Computed values

[HSE] wurtzite AlN (P63mc), Sb on N's site, charge +3, spin 3/2, about C3v symmetry, nucleus: Al with 4 N at 1.85 to 1.91 Å, 4.93 Å from the atom with the most spin, mean of 6 alike (remark: the ground state is unsure; the isotropic part lacks core polarization): ²⁷Al principal hyperfine constant Aii (smallest in magnitude) = 1.30 MHz, intermediate-magnitude principal component of A(²⁷Al) = 1.34 MHz, largest-magnitude principal component of A(²⁷Al) = 3.39 MHz